| formula | space group | case | method | remark | E_vac − EF [eV] |
|---|---|---|---|---|---|
| Cu | Fm-3m | (7 5 -1) surface, unreconstructed, vicinal to (110) | LDA on rescaled PBEsol geometries | not checked against measurements | 4.72 |